Computed values

HfCo$_{2}$Au (space group P4/mmm) was studied in BEEF-vdW, where its bulk modulus B$_{0}$ equals 175 GPa. Within optPBE-vdW, ZnIn$_{2}$Cl$_{4}$ (space group C2/m) is found to have a bulk modulus B$_{0}$ of 14 GPa. HfTiNi$_{2}$Si$_{8}$ (space group P2/m) was studied in PET-OMat-S (machine-learned potential), where its bulk modulus B$_{0}$ equals 128 GPa. Within HSE06+D3(BJ), W$_{2}$S$_{3}$Te (space group Pm) is found to have a bulk modulus B$_{0}$ of 72 GPa. Rb$_{2}$InLuS$_{4}$ (space group P2/m) was studied in SevenNet-l3i5 (machine-learned potential), where its bulk modulus B$_{0}$ equals 43 GPa. Within PET-OMat-S (machine-learned potential), RuNiAgAl$_{2}$ (space group I4mm) is found to have a bulk modulus B$_{0}$ of 142 GPa. Within PBEsol, Pb$_{8}$SSe$_{3}$Te$_{4}$ (space group R$\bar{3}$m) is found to have a bulk modulus B$_{0}$ of 50 GPa. Sr$_{2}$CaAl (space group P4/mmm) was studied in PBEsol, where its bulk modulus B$_{0}$ equals 21 GPa.